First-principles data

Within HSE06, Ga4PAs2Sb [I-4] (-3% uniaxial strain along [110], other dimensions held) (remark: without LO-TO splitting) is found to have a highest-frequency Γ mode without LO–TO splitting of 360 1/cm.